DFT results

scalar-relativistic Hartree-Fock predicts that an isolated pair of neutral P and Ta atoms (lowest electronic state found, relative to the separate atoms) (remark: not checked against measurements; lacks spin-orbit coupling, which matters here) has an E_int at R = 0.9 Å of 197.8 eV, an E_int at R = 1 Å of 126.1 eV, an E_int at R = 1.1 Å of 80.68 eV, an E_int at R = 1.2 Å of 52.31 eV, an E_int at R = 1.3 Å of 33.99 eV and an E_int at R = 1.4 Å of 22.18 eV. scalar-relativistic Hartree-Fock predicts that an isolated Ge⁰–Cs⁰ atom pair (lowest-energy state found, with respect to the isolated atoms) (remark: not checked against measurements) has an E_int at R = 0.7 Å of 853.9 eV, an E_int at R = 0.8 Å of 521.5 eV, an E_int at R = 0.9 Å of 324.0 eV, an E_int at R = 1 Å of 209.4 eV, an E_int at R = 1.1 Å of 140.7 eV and an E_int at R = 1.2 Å of 97.16 eV. scalar-relativistic Hartree-Fock predicts that an isolated As⁰–Rh⁰ atom pair (lowest-energy state found, with respect to the isolated atoms) (remark: not checked against measurements) has an E_int at R = 0.3 Å of 9249.8 eV, an E_int at R = 0.35 Å of 6168.5 eV, an E_int at R = 0.4 Å of 4310.7 eV, an E_int at R = 0.45 Å of 3124.0 eV, an E_int at R = 0.5 Å of 2226.1 eV and an E_int at R = 0.6 Å of 1184.7 eV. scalar-relativistic ωB97M-V predicts that an isolated Re⁰–Pt⁰ atom pair (lowest-energy state found, with respect to the isolated atoms) (remark: not checked against measurements) has an E_int at R = 1 Å of 304.7 eV. scalar-relativistic LDA gives an isolated Sb⁰–Tl⁰ atom pair (lowest-energy state found, with respect to the isolated atoms) (remark: not checked against measurements; lacks spin-orbit coupling, which matters here) an E_int at R = 2 Å of 2.237 eV, an E_int at R = 2.2 Å of -0.400 eV, an E_int at R = 2.4 Å of -1.580 eV and an E_int at R = 2.6 Å of -2.048 eV. scalar-relativistic LDA predicts that an isolated pair of neutral Tc and Ru atoms (lowest electronic state found, relative to the separate atoms) (remark: not checked against measurements) has an E_int at R = 0.7 Å of 905.6 eV, an E_int at R = 0.8 Å of 525.1 eV, an E_int at R = 0.9 Å of 303.4 eV, an E_int at R = 1 Å of 177.1 eV, an E_int at R = 1.1 Å of 103.2 eV and an E_int at R = 1.2 Å of 58.66 eV. scalar-relativistic r2SCAN predicts that an isolated Mn⁰–Mn⁰ atom pair (lowest-energy state found, with respect to the isolated atoms) (remark: not checked against measurements) has an E_int at R = 1.8 Å of 1.579 eV, an E_int at R = 2 Å of 0.775 eV, an E_int at R = 2.2 Å of 0.002 eV and an E_int at R = 2.4 Å of -0.472 eV. scalar-relativistic CCSD(T) predicts that an isolated Al⁰–Te⁰ atom pair (lowest-energy state found, with respect to the isolated atoms) (remark: not checked against measurements) has an E_int at R = 2 Å of -1.436 eV and an E_int at R = 2.2 Å of -2.728 eV. scalar-relativistic PBE0 predicts that an isolated Re⁰–Re⁰ atom pair (lowest-energy state found, with respect to the isolated atoms) (remark: not checked against measurements) has an E_int at R = 0.45 Å of 7413.9 eV, an E_int at R = 0.5 Å of 5211.8 eV, an E_int at R = 0.6 Å of 2627.2 eV, an E_int at R = 0.7 Å of 1422.8 eV, an E_int at R = 0.8 Å of 805.2 eV and an E_int at R = 0.9 Å of 467.4 eV. scalar-relativistic PBE0 gives an isolated Cr⁰–In⁰ atom pair (lowest-energy state found, with respect to the isolated atoms) (remark: not checked against measurements) an E_int at R = 2 Å of 2.270 eV, an E_int at R = 2.2 Å of 0.562 eV, an E_int at R = 2.4 Å of -0.420 eV and an E_int at R = 2.6 Å of -0.850 eV. scalar-relativistic PBE0 predicts that an isolated Sc⁰–Co⁰ atom pair (lowest-energy state found, with respect to the isolated atoms) (remark: not checked against measurements) has an E_int at R = 0.2 Å of 10563.0 eV, an E_int at R = 0.25 Å of 6485.1 eV, an E_int at R = 0.3 Å of 4152.0 eV, an E_int at R = 0.35 Å of 2786.1 eV, an E_int at R = 0.4 Å of 1957.9 eV and an E_int at R = 0.45 Å of 1428.5 eV. scalar-relativistic Hartree-Fock predicts that an isolated Co⁰–Ir⁰ atom pair (lowest-energy state found, with respect to the isolated atoms) (remark: not checked against measurements) has an E_int at R = 0.8 Å of 412.0 eV and an E_int at R = 0.9 Å of 240.9 eV.